DFT results

| compound | space group | theory | average imaginary part of the interband relative permittivity (800–2500 nm) |
|---|---|---|---|
| tetragonal Nb2MnRu | P4/mmm | r2SCAN | 41 |